r²SCAN+rVV10 run on PtTeSe on MoTe2 finished: E_bind = 16.71 meV/Å^2, d_interlayer = 3.572 angstrom, interfacial dipole step ΔV = 0.322 eV
r²SCAN+rVV10 run on GaS/ZrNCl heterobilayer finished: E_bind = 12.57 meV/Å^2, d_interlayer = 3.38 angstrom, interfacial dipole step ΔV = 0.047 eV
r²SCAN+rVV10 run on PdS2/WSSe heterobilayer finished: E_bind = 16.72 meV/Å^2, d_interlayer = 3.334 angstrom, interfacial dipole step ΔV = 0.025 eV
r²SCAN+rVV10 run on WSeS/ZrSeS heterobilayer finished: E_bind = 15.48 meV/Å^2, d_interlayer = 3.325 angstrom, interfacial dipole step ΔV = -0.039 eV